Computed values

1. monoclinic Cd1 Mg1 O3 Zn1 in P2/m, #10, V_O⁰ defect (next to 2 Cd and 4 Mg), periodic cell with 24 atoms: r²SCAN average displacement of first-nearest-neighbor atoms away from the defect site -0.066 Å, largest displacement of a host atom 0.677 Å
2. Ru1 Si2 Ti2, thin (100)-oriented layer, slab thickness of about 9 Å, surface indexed in the ordered cell: HSE density of states within about 0.2 eV of the Fermi energy 0.413 states/eV per atom
3. monoclinic Cu1 O4 Ru1 in P2₁/c, #14: GGA-PBEsol K_0 180 GPa
4. tetragonal Au1 In3 N4 Sr4 in I4mm, #107: GGA-PBEsol volume per atom 19.6 Å³ per atom
5. tetragonal Hf3 N7 Ti1 Zr3 in I4mm, #107: r²SCAN a 3.196 Å, c-axis length 31.65 Å
6. tetragonal Co2 Mg1 Zr3 (101) surface in P4/mmm, #123, 5.9 Å thin film: r²SCAN computed band gap E_g 0.00 eV
7. cubic Ir3 W1 in Pm3̄m, #221, Oᵢ⁰ defect, periodic cell with 32 atoms: r²SCAN largest displacement of a host atom 0.233 Å
8. tetragonal Al3 Fe1 Si2 in I4cm, #108, Co_Fe defect, 1 of 4 replaced: LDA density of states within about 0.4 eV of the Fermi energy 0.236 states/eV per atom
9. monoclinic As3 Cd3 Pb2 Sb3 Sn1 in Cm, #8: vdW-DF3-opt1 computed band gap E_g 0.00 eV
10. rhombohedral S2 Se1 Y4 (112̄0) surface in R3̄m, #166, 7.7 Å thin film: GGA-PBEsol density of states within about 0.2 eV of the Fermi energy 0.698 states/eV per atom
11. Ru2Co3Ni2 in Cm: r²SCAN density of states within about 0.4 eV of the Fermi energy 0.984 states/eV per atom, near-E_F spin polarization -30.98 %, largest local spin magnetic moment μ_spin 2.087 Bohr magnetons
12. Pb3Cd3S4Se2 in Cm, neutral Cd vacancy (next to 4 S), 36-atom cell: r2SCAN0 computed energy gap between occupied and unoccupied states 1.806 eV
13. Bi2Se2Te in R3m, sheet, 1 layer: r2SCAN+D3(BJ) directionally averaged hole effective mass (harmonic mean) 0.414 m0
14. monoclinic Ag1 Ba1 Sc1 Se3 in P2₁/m, #11: HSE formation energy -1.66 eV atom⁻¹
15. monoclinic Ta1 W5 (100) surface in C2/m, #12, 9.5 Å thin film: GGA-PBEsol computed band gap E_g 0.00 eV
16. tetragonal La4 Mg3 Y1 (110) surface in P4/mmm, #123, 10.9 Å thin film: GGA-PBEsol specific surface energy 0.89 J/m2